First-principles data

Q: What does r²SCAN give for Ti$_2$MoNi (P4/mmm)?
A: The phonon-limited basal-plane resistivity at 300 K is 27.00 uOhm cm, the c-axis ρ$_e$-ph at 300 K is 38.02 uOhm cm, the electron-phonon interaction constant lambda is 0.598 and the electronic MFP λ$_e$ (T = 300 K) is 3.692 nm.